DFT results

With r2SCAN, we obtain for orthorhombic AsBi<sub>4</sub>GaIn<sub>4</sub> [#44] (remark: without LO-TO splitting) a top zone-centre optical mode of 189 cm⁻¹.
With HSE06, we obtain for orthorhombic PSbSe [#71] an E<sub>form</sub> of 0.27 eV atom⁻¹.